Calculated properties

| crystal | space group | case | functional | remark | result | experimental value |
|---|---|---|---|---|---|---|
| Sr₂TiSnO₆ | P4mm | - | DFT (LDA) | - | heat of formation -3.1 eV/atom | - |
| WGeSiO6 | P2 | - | WC | doubtful: it includes the strain energy of another functional's geometry | heat of formation -2.0 eV/atom | - |
| HfN | Fm3̄m | same cell size and shape as TiN | DFT (PBEsol) | - | bulk modulus 637 GPa | unstrained HfN (rock salt, Fm-3m): bulk modulus 306 GPa (from single-crystal elastic constants) |
| AlBN₂ | P3m1 | - | rev-vdW-DF2 | - | heat of formation -0.6 eV/atom | - |
| AuN₂ | Fmmm | - | DFT (LDA) | - | density of states N(E) averaged over approximately EF ± 0.2 eV 0.679 states/eV per atom; Fermi velocity averaged over the Fermi surface 3.938 10⁵ m/s | - |
| MgPbN₂ | R3̄m | - | PET-OMat-S+D3(BJ) (machine-learned potential) | - | lowest optical-branch frequency at the BZ center (negative for an imaginary mode) 168.3 cm-1 | - |
| TaNbCo₆ | P4/mmm | - | SevenNet-0 (machine-learned potential) | - | elastic constant C44 81.14 GPa; VRH Poisson's ratio 0.374; polycrystalline longitudinal sound velocity 5.349 km s⁻¹; S-wave velocity of the polycrystalline material 2.401 km s⁻¹; Debye temperature from elastic constants 351.2 K | - |
| Y₃Pd₄ | R3̄ | +4.5% axial strain along [0001] at fixed cross-section | LAK | - | density of states N(E) averaged over approximately EF ± 0.4 eV 0.504 states/eV per atom | - |